Calculated properties

Formula; Symmetry; Case; Theory; Remark; H2 dissociation barrier starting from the gas-phase molecule at the r2SCAN level [eV]
TiTa2B4; Immm; (112) surface; r2SCAN; on (112), with the saddle 0.40 eV below the gas; 0
Y3GaO; Cmcm; (010) slab; the study of a molecule's splitting in DFT (r2SCAN, on a path from the gas that only a learned potential relaxed); on (010); 0